O vacancy carrying 2 added H near the interface of an Al2O3 layer on As-terminated GaAs(001), 1.8 Å into the amorphous Al2O3 from interface 1, the upper As-terminated (001) face of GaAs against Al2O3 by HSE (remark: one site in one model; shallow levels aren't counted) => q (E_VBM ≤ E_F ≤ E_CBM, GaAs) 0.00 e